DFT results

r²SCAN+rVV10 predicts that ScSnSe3 (space group No. 148) has a volume of 26.3 Å³/atom.
r²SCAN gives BiScSe3 (space group No. 160) a bulk elastic modulus of 26 GPa.
r²SCAN gives LaNi2Si2 (space group I4/mmm) an E_p,mid/E_p,max of the three principal plasma energies of 0.83, a solar absorptance of a flat surface of 46 %, a visible light transmittance of a film 10 nm thick of 37 %, a quasi-static Q_LSPR (−ε_1/ε_2) at 633 nm of 0.00, an optical reflectance for 633 nm light of 40 % and a 633 nm reflectivity contrast between light polarizations of 14 points.
r²SCAN predicts that the (100) surface of MoB2O6 (space group C2) (remark: perhaps lowered by a distortion) has a surface energy σ of 0.80 J/m².
r²SCAN+rVV10 gives Nb3TeBr3Cl4 (space group No. 156) a net spin moment of 0.00 μB/atom.
HSE gives Bi8TiF6 (space group P1) a calculated E_g of 0.88 eV.
RPBE gives Si13C14P (space group R3) (compare: mixture) a RPBE equilibrium volume of 10.56 Å³/atom and a formation energy computed using the RPBE functional of -0.106 eV atom⁻¹.
optB86b-vdW predicts that LiTa2B2N2 (space group R-3m) has an enthalpy of formation of -0.93 eV atom⁻¹.